Computed values

formula  theory  Mo–N bond length in the adsorbate [Å]  longest intra-adsorbate Mo-O bond length [Å]
adsorbed MoO2(HBr)NBr on β-phase Mo2N(001) with a mixed Mo–N termination  rev-vdW-DF2  2.09  1.89